First-principles data

Q: What does LDA give for CaZrO3 in P3m1, #156 (-1% biaxial strain in the (0001) plane)?
A: The static ε_r is 17.0.
Experiment gives unstrained CaZrO3 (Pnma) a static permittivity of 28 (ceramic, 293 K, at 5 GHz).

Q: What does GGA-PBEsol give for ZrMoP in P-62m, #189 (+1.6% biaxial strain in the (0001) plane)?
A: The mean atomic volume is 15.9 A^3/atom.